Relaxed structures from a DFT study of Zn on Al's site at the As core of the 30° Shockley partial in AlAs (F-43m)

They can include metastable forms and reference structures, such as a clean host or a free molecule. Learned potentials proposed many of the starting structures, and made any amorphous part.

The defect in the dipole's cell (Al287As288Zn, charge -3), relaxed in r2SCAN:
576
Lattice="21.4726 -19.6914 0.9582 20.3661 19.6914 -0.876 0 0 16.0645" pbc="T T T"
As 12.509 9.406 -0.381
Al 14.843 10.22 -0.257
Al 28.775 10.252 -0.308
As 17.215 6.135 -0.211
As 24.19 6.136 -0.177
Al 19.537 6.949 -0.176
Al 26.501 6.955 -0.23
As 19.514 9.407 -0.187
As 26.471 9.408 -0.231
Al 21.836 10.228 -0.18
As 14.872 12.686 -0.229
Al 17.205 13.504 -0.151
Al 24.157 13.51 -0.168
Al 24.259 3.68 -0.122
As 21.838 12.683 -0.141
As 17.263 15.964 -0.061
As 24.18 15.958 -0.089
Al 22.088 0.402 0.024
Al 19.597 16.802 -0.034
Al 26.905 -2.863 0.221
Al 13.005 -2.917 0.257
As 29.341 -6.953 0.381
As 31.69 -3.598 0.369
Al 10.754 -6.3 0.463
Al 31.669 -6.086 0.471
As 10.778 -3.902 0.474
As 8.406 -7.005 0.603
Al 6.121 -2.87 0.723
Al 34.046 -2.821 0.827
As 6.164 -0.438 0.907
Al 3.941 0.414 0.972
As 41.227 -0.426 1.075
Al 38.948 0.411 1.135
As 34.209 -0.376 1.228
As 4.245 2.873 1.224
Al 6.633 3.64 1.334
As 6.655 6.127 1.381
Al 34.544 3.75 1.483
As 34.586 6.197 1.524
As 32.234 3.022 1.637
Al 9 6.915 1.551
Al 11.343 10.258 1.604
As 11.437 2.793 1.66
As 13.705 6.128 1.702
Al 29.955 7.013 1.659
As 29.942 9.452 1.679
As 9.574 -0.6 1.761
Al 13.746 3.657 1.773
Al 27.722 3.686 1.828
As 20.712 6.136 1.839
As 27.663 6.145 1.772
Al 16.031 6.946 1.784
Al 23.027 6.955 1.831
As 16.022 9.41 1.763
As 22.999 9.411 1.824
Al 18.349 10.227 1.82
Al 25.316 10.236 1.785
As 25.313 12.686 1.821
As 30.079 -0.429 1.918
As 18.464 2.862 1.882
As 25.42 2.86 1.893
Al 20.775 3.679 1.897
As 18.364 12.687 1.857
Al 20.69 13.512 1.877
Al 23.06 16.811 1.943
As 23.258 -0.42 2.042
Al 11.78 0.345 1.993
Al 18.624 0.407 2.03
Al 25.561 0.404 2.006
As 20.734 15.969 1.963
As 16.342 -0.421 2.052
As 18.746 -16.817 2.213
Al 21.068 -15.988 2.179
As 21.083 -3.692 2.182
Al 16.443 -2.876 2.191
Al 23.397 -2.875 2.182
As 21.141 -13.525 2.251
Al 16.529 -12.689 2.313
Al 23.47 -12.71 2.264
As 16.533 -10.235 2.339
As 23.491 -10.245 2.285
Al 18.846 -9.421 2.289
Al 25.821 -9.435 2.331
As 18.825 -6.964 2.271
As 25.811 -6.971 2.296
Al 14.19 -6.167 2.334
Al 21.14 -6.149 2.251
As 14.158 -3.717 2.274
As 28.097 -3.69 2.269
Al 30.419 -2.832 2.305
Al 32.211 0.67 2.303
Al 28.14 -6.15 2.365
Al 9.594 -2.972 2.414
As 30.495 -10.286 2.463
Al 11.908 -9.472 2.455
As 11.907 -7.046 2.47
As 32.838 -6.949 2.51
Al 7.257 -6.159 2.627
Al 35.182 -6.163 2.728
As 7.266 -3.723 2.694
As 35.236 -3.7 2.817
Al 37.592 -2.889 2.916
Zn 7.49 0.381 2.854
As 2.791 -0.419 2.969
Al 0.524 0.416 3.028
As 37.805 -0.434 3.129
Al 35.509 0.369 3.224
As 7.836 2.804 3.313
As 35.66 2.852 3.45
Al 10.172 3.575 3.605
As 10.191 6.077 3.582
Al 33.432 7.013 3.552
As 12.516 9.42 3.636
Al 31.143 3.832 3.678
As 31.103 6.264 3.667
Al 12.508 6.938 3.686
Al 28.782 10.263 3.701
As 14.958 2.858 3.818
As 28.888 2.864 3.826
As 17.218 6.137 3.806
As 24.192 6.139 3.839
Al 19.539 6.951 3.841
Al 26.503 6.967 3.783
As 19.519 9.41 3.829
As 26.475 9.419 3.783
Al 14.848 10.233 3.761
Al 21.841 10.233 3.836
As 14.871 12.701 3.79
Al 24.169 13.525 3.842
As 21.946 2.859 3.917
Al 17.272 3.676 3.871
Al 24.252 3.681 3.893
As 21.85 12.689 3.872
Al 17.206 13.512 3.869
As 24.214 15.975 3.917
As 26.693 -0.42 4.045
Al 15.142 0.4 4.028
Al 22.08 0.403 4.035
Al 28.994 0.385 3.964
As 17.261 15.972 3.967
Al 19.599 16.806 3.988
As 12.87 -0.433 4.082
As 19.781 -0.415 4.057
As 22.215 -16.811 4.176
Al 17.597 -15.997 4.237
Al 24.562 -15.996 4.191
As 17.6 -3.689 4.213
As 24.578 -3.696 4.212
Al 19.904 -2.871 4.178
Al 26.898 -2.868 4.245
As 17.669 -13.531 4.305
As 24.629 -13.527 4.269
Al 19.987 -12.709 4.268
Al 26.974 -12.728 4.339
As 26.997 -10.252 4.349
As 20.004 -10.246 4.293
Al 22.326 -9.43 4.29
As 15.348 -6.965 4.346
As 22.31 -6.969 4.267
Al 24.633 -6.155 4.291
Al 17.655 -6.144 4.278
Al 12.968 -2.886 4.263
Al 15.371 -9.415 4.356
Al 29.333 -9.435 4.449
As 29.345 -6.952 4.396
As 10.705 -3.764 4.447
As 31.703 -3.591 4.381
As 13.064 -10.236 4.462
Al 10.73 -6.191 4.461
Al 31.674 -6.083 4.486
As 8.41 -6.99 4.609
Al 6.16 -2.825 4.742
Al 34.081 -2.854 4.831
As 6.253 -0.39 4.856
Al 32.277 0.67 4.892
Al 4.004 0.407 4.97
As 41.214 -0.421 5.115
Al 38.921 0.408 5.177
As 4.258 2.875 5.226
As 34.41 -0.446 5.266
Al 6.646 3.643 5.283
As 6.662 6.128 5.394
Al 34.566 3.755 5.48
As 34.595 6.202 5.533
Al 9.007 6.919 5.556
Al 11.345 10.26 5.621
As 11.43 2.807 5.676
As 32.277 3.001 5.656
As 13.706 6.132 5.719
Al 29.952 7.036 5.691
As 29.938 9.477 5.703
As 9.47 -0.566 5.796
Al 13.737 3.66 5.794
Al 27.714 3.696 5.817
As 27.662 6.156 5.785
Al 16.031 6.948 5.8
Al 23.027 6.955 5.847
As 16.025 9.412 5.778
As 23 9.411 5.84
Al 18.353 10.229 5.835
Al 25.316 10.237 5.802
As 25.312 12.687 5.836
As 18.459 2.862 5.901
As 25.414 2.864 5.905
Al 20.772 3.677 5.916
As 20.711 6.135 5.857
As 18.374 12.689 5.871
Al 20.7 13.516 5.89
Al 23.087 16.815 5.948
As 30.274 -0.363 5.962
Al 18.591 0.406 6.047
Al 25.529 0.406 6.031
As 20.756 15.973 5.975
As 16.291 -0.411 6.075
As 23.236 -0.423 6.059
Al 11.632 0.353 6.066
As 18.741 -16.819 6.23
Al 21.066 -15.992 6.194
As 21.078 -3.693 6.197
Al 16.414 -2.866 6.209
Al 23.391 -2.877 6.199
As 21.142 -13.527 6.268
Al 16.535 -12.685 6.326
Al 23.472 -12.71 6.278
As 23.495 -10.244 6.3
Al 18.848 -9.419 6.304
Al 25.826 -9.429 6.344
As 18.824 -6.963 6.285
As 25.822 -6.962 6.311
Al 21.138 -6.149 6.267
As 14.119 -3.689 6.292
As 28.123 -3.669 6.282
Al 30.45 -2.795 6.318
As 16.535 -10.231 6.352
Al 14.17 -6.14 6.353
Al 28.152 -6.136 6.38
As 30.497 -10.284 6.479
Al 11.889 -9.408 6.474
As 11.865 -6.961 6.489
As 32.837 -6.947 6.528
Al 9.553 -2.855 6.459
Al 7.256 -6.166 6.637
As 7.267 -3.736 6.705
Al 35.179 -6.161 6.754
As 35.225 -3.698 6.859
Al 37.579 -2.881 6.942
Al 7.529 0.362 6.859
As 2.849 -0.414 6.98
Al 0.569 0.415 7.042
As 37.757 -0.422 7.18
Al 35.462 0.433 7.307
As 7.804 2.819 7.32
As 35.661 2.891 7.475
Al 10.173 3.576 7.615
As 10.178 6.075 7.6
Al 33.428 7.009 7.555
Al 31.12 3.767 7.667
As 31.112 6.216 7.669
Al 12.503 6.93 7.703
As 12.514 9.414 7.653
Al 28.779 10.279 7.723
As 14.947 2.857 7.837
As 28.853 2.888 7.83
As 17.214 6.136 7.824
Al 26.503 6.967 7.802
As 19.52 9.412 7.846
As 26.476 9.422 7.801
Al 14.848 10.225 7.776
As 14.878 12.691 7.804
Al 29.026 0.437 7.913
As 21.949 2.86 7.935
Al 17.265 3.674 7.891
Al 24.257 3.683 7.911
As 24.192 6.141 7.856
Al 19.536 6.952 7.858
Al 21.842 10.236 7.853
As 21.854 12.694 7.891
Al 17.212 13.508 7.881
Al 24.176 13.526 7.861
As 24.219 15.981 7.94
As 26.727 -0.411 8.029
As 17.275 15.967 7.973
Al 19.613 16.803 7.997
As 12.798 -0.42 8.136
As 19.772 -0.417 8.064
Al 15.09 0.401 8.069
Al 22.072 0.403 8.052
As 22.226 -16.811 8.188
Al 24.572 -15.996 8.19
As 17.591 -3.691 8.22
As 24.585 -3.692 8.223
Al 19.896 -2.873 8.19
Al 17.607 -15.99 8.258
As 17.673 -13.526 8.32
As 24.632 -13.527 8.284
Al 19.991 -12.707 8.284
Al 26.974 -12.722 8.344
As 20.008 -10.245 8.307
Al 22.329 -9.429 8.305
As 22.314 -6.967 8.28
Al 24.637 -6.152 8.304
Al 17.649 -6.145 8.289
Al 12.937 -2.867 8.3
Al 26.907 -2.862 8.253
As 26.997 -10.248 8.363
Al 15.367 -9.416 8.366
As 15.341 -6.964 8.351
As 29.342 -6.953 8.413
As 31.691 -3.599 8.402
As 13.055 -10.233 8.457
Al 29.333 -9.435 8.463
Al 10.699 -6.112 8.508
Al 31.671 -6.086 8.504
As 10.643 -3.662 8.52
As 8.402 -6.973 8.633
Al 6.181 -2.873 8.751
Al 34.045 -2.822 8.86
As 6.353 -0.416 8.895
Al 4.061 0.409 8.984
As 41.248 -0.425 9.115
Al 38.963 0.41 9.172
As 4.254 2.875 9.242
As 34.203 -0.377 9.26
Al 6.618 3.669 9.305
As 6.658 6.144 9.404
Al 34.544 3.75 9.51
As 34.587 6.198 9.543
Al 9.005 6.922 9.577
Al 11.345 10.258 9.638
As 11.401 2.79 9.694
As 32.234 3.023 9.666
As 13.696 6.118 9.738
Al 29.957 7.023 9.689
As 29.941 9.465 9.707
Al 13.723 3.642 9.813
As 27.665 6.151 9.802
Al 16.024 6.94 9.818
As 16.02 9.407 9.796
Al 25.316 10.239 9.819
As 30.077 -0.43 9.949
As 18.457 2.86 9.916
As 25.422 2.862 9.923
Al 20.771 3.677 9.93
Al 27.723 3.691 9.859
As 20.71 6.135 9.872
Al 23.026 6.956 9.864
As 23 9.412 9.857
Al 18.349 10.227 9.852
As 18.37 12.688 9.89
As 25.314 12.69 9.858
Al 20.698 13.515 9.907
Al 25.562 0.405 10.032
As 20.753 15.974 9.994
Al 23.084 16.814 9.971
As 16.303 -0.418 10.077
As 23.26 -0.421 10.063
Al 18.596 0.404 10.054
As 18.755 -16.817 10.245
Al 21.077 -15.992 10.208
As 21.082 -3.693 10.205
Al 16.415 -2.872 10.22
Al 23.396 -2.876 10.21
Al 11.591 0.345 10.157
As 21.145 -13.528 10.283
Al 16.53 -12.689 10.339
Al 23.473 -12.712 10.292
As 23.493 -10.247 10.317
Al 18.848 -9.421 10.316
As 18.826 -6.965 10.293
As 25.813 -6.971 10.328
Al 21.14 -6.15 10.279
As 14.12 -3.7 10.3
As 28.097 -3.69 10.301
Al 30.42 -2.832 10.337
Al 32.208 0.671 10.333
As 16.534 -10.235 10.36
Al 25.823 -9.435 10.36
Al 28.141 -6.151 10.397
Al 14.174 -6.148 10.364
As 30.496 -10.282 10.497
Al 11.89 -9.417 10.474
As 11.868 -6.971 10.485
As 32.839 -6.949 10.544
Al 9.564 -2.847 10.629
Al 7.26 -6.165 10.666
As 7.272 -3.729 10.745
Al 35.183 -6.163 10.76
As 35.237 -3.7 10.849
Al 37.594 -2.889 10.946
As 2.87 -0.412 10.984
Al 7.489 0.397 10.953
Al 0.574 0.412 11.052
As 37.801 -0.434 11.154
As 9.649 -0.526 11.263
Al 35.506 0.371 11.252
As 7.767 2.852 11.333
As 35.661 2.852 11.477
Al 10.152 3.564 11.636
As 10.171 6.066 11.62
Al 33.432 7.008 11.565
Al 31.142 3.831 11.707
As 31.102 6.263 11.694
Al 12.497 6.922 11.722
As 12.51 9.408 11.67
Al 28.783 10.253 11.737
As 17.212 6.132 11.84
Al 26.503 6.965 11.815
As 26.473 9.416 11.816
Al 14.843 10.226 11.793
As 14.869 12.695 11.822
As 14.95 2.841 11.853
As 21.949 2.858 11.946
As 28.887 2.863 11.855
Al 17.265 3.671 11.906
Al 24.254 3.68 11.923
As 24.193 6.137 11.869
Al 19.534 6.948 11.874
As 19.516 9.408 11.861
Al 21.838 10.231 11.869
As 21.847 12.689 11.907
Al 17.204 13.509 11.899
Al 24.168 13.519 11.881
Al 28.992 0.385 11.993
As 17.26 15.97 11.995
As 24.205 15.974 11.964
Al 19.597 16.805 12.014
As 19.793 -0.419 12.065
As 26.691 -0.42 12.073
Al 15.162 0.385 12.099
Al 22.088 0.402 12.055
As 22.225 -16.814 12.208
Al 24.568 -15.998 12.217
As 17.604 -3.696 12.226
As 24.577 -3.697 12.241
Al 19.906 -2.874 12.2
As 12.892 -0.445 12.167
Al 17.6 -15.997 12.266
As 17.67 -13.532 12.333
As 24.631 -13.53 12.3
Al 19.987 -12.71 12.297
As 20.004 -10.247 12.322
Al 22.326 -9.431 12.32
As 22.309 -6.97 12.296
Al 24.632 -6.156 12.321
Al 17.658 -6.15 12.3
Al 12.975 -2.893 12.33
Al 26.897 -2.869 12.276
Al 26.971 -12.723 12.366
As 26.996 -10.249 12.381
Al 15.374 -9.422 12.377
As 15.352 -6.974 12.357
As 29.344 -6.952 12.429
As 31.703 -3.591 12.413
As 13.065 -10.242 12.456
Al 29.333 -9.434 12.482
Al 10.733 -6.206 12.543
Al 31.674 -6.083 12.518
As 10.708 -3.78 12.578
As 8.411 -7 12.65
Al 6.16 -2.874 12.78
Al 34.081 -2.853 12.862
As 6.28 -0.413 12.936
Al 32.273 0.67 12.922
Al 4.006 0.412 13.033
As 41.215 -0.421 13.12
Al 38.921 0.409 13.195
As 34.407 -0.444 13.295
As 4.241 2.876 13.271
Al 6.606 3.669 13.345
As 6.653 6.142 13.43
Al 34.565 3.754 13.506
As 34.594 6.2 13.554
Al 9.002 6.917 13.597
As 11.382 2.753 13.709
As 32.276 3 13.686
Al 29.95 7.021 13.722
As 29.94 9.458 13.734
Al 11.343 10.257 13.653
Al 13.716 3.617 13.826
Al 27.713 3.69 13.848
As 13.687 6.098 13.753
As 27.659 6.148 13.816
Al 16.017 6.93 13.833
As 16.015 9.398 13.81
Al 25.312 10.225 13.835
As 18.469 2.861 13.929
As 25.413 2.861 13.936
Al 20.778 3.678 13.946
As 20.712 6.135 13.887
Al 23.027 6.952 13.878
As 22.995 9.406 13.872
Al 18.344 10.219 13.867
As 18.364 12.68 13.903
As 25.302 12.673 13.875
Al 20.689 13.508 13.923
As 30.271 -0.364 13.993
As 20.736 15.966 14.006
Al 23.06 16.81 13.99
As 16.379 -0.429 14.089
As 23.237 -0.424 14.087
Al 11.591 0.302 14.142
Al 18.651 0.406 14.069
Al 25.53 0.403 14.061
Al 21.069 -15.992 14.226
As 21.079 -3.694 14.223
Al 16.449 -2.883 14.236
Al 23.392 -2.878 14.228
As 18.742 -16.818 14.261
As 21.14 -13.527 14.298
Al 23.47 -12.711 14.31
As 23.493 -10.245 14.332
Al 18.847 -9.421 14.333
As 18.824 -6.965 14.312
As 25.82 -6.963 14.344
Al 21.138 -6.151 14.296
As 14.165 -3.73 14.314
As 28.121 -3.669 14.314
Al 30.449 -2.795 14.35
Al 16.534 -12.687 14.354
As 16.535 -10.235 14.378
Al 25.824 -9.43 14.378
Al 14.197 -6.176 14.38
Al 28.15 -6.136 14.412
As 30.494 -10.286 14.514
Al 11.909 -9.479 14.49
As 11.912 -7.054 14.499
As 32.835 -6.95 14.56
Al 9.564 -3.022 14.644
Al 7.25 -6.201 14.677
Al 35.177 -6.163 14.785
As 7.241 -3.769 14.761
As 35.223 -3.699 14.889
Al 37.576 -2.881 14.971
As 2.801 -0.418 14.999
Al 7.339 0.386 15.031
Al 0.532 0.418 15.058
As 37.755 -0.42 15.201
As 9.54 -0.631 15.267
Al 35.459 0.436 15.334
As 7.77 2.827 15.361
As 35.657 2.895 15.506
As 10.17 6.058 15.636
Al 33.435 6.984 15.588
Al 10.163 3.555 15.662
Al 31.119 3.761 15.7
As 31.112 6.207 15.703
Al 12.497 6.92 15.736
Al 29.023 0.434 15.946
As 14.963 2.847 15.863
As 28.851 2.884 15.863
Al 17.275 3.675 15.917
As 21.952 2.858 15.966
As 12.972 -0.464 16.091
As 19.796 -0.418 16.103
As 26.723 -0.412 16.064
Al 15.214 0.395 16.07
As 22.216 -16.811 16.224
Al 24.562 -15.994 16.247
Al 19.912 -2.874 16.223
Al 17.604 -15.988 16.289
As 24.627 -13.526 16.318
Al 19.987 -12.705 16.316
As 20.004 -10.243 16.34
Al 22.326 -9.428 16.337
As 22.31 -6.966 16.313
Al 17.661 -6.153 16.323
Al 24.634 -6.152 16.337
As 17.612 -3.699 16.255
As 24.582 -3.691 16.256
As 17.669 -13.524 16.353
Al 26.969 -12.725 16.392
As 26.994 -10.25 16.398
Al 15.373 -9.432 16.399
As 15.357 -6.982 16.387
As 13.067 -10.266 16.491
Al 29.33 -9.435 16.499
